molybdenum (100) (clean starting surface, added nitrogen coverage 10.1 nm⁻²), recoil ejection of Mo from the surface, outward kick perpendicular to the surface on the Mo atom (9 Mo-Mo plus 4 Mo-N surface bonds, 0.25 Å below the top atom), 0.79 nm² supercell at 0 K, one trajectory after 7.634 eV recoil by r²SCAN molecular dynamics -> instantaneous E$_{k}$ of Mo in the surface-normal direction at 14.73 fs 6.42 eV, instantaneous E$_{k}$ of Mo in the surface-normal direction at 27.81 fs 5.08 eV, instantaneous E$_{k}$ of Mo in the surface-normal direction at 47.46 fs 3.08 eV, instantaneous E$_{k}$ of Mo in the surface-normal direction at 69.92 fs 1.84 eV, instantaneous E$_{k}$ of Mo in the surface-normal direction at 97.99 fs 1.17 eV, instantaneous E$_{k}$ of Mo in the surface-normal direction at 131.67 fs 0.80 eV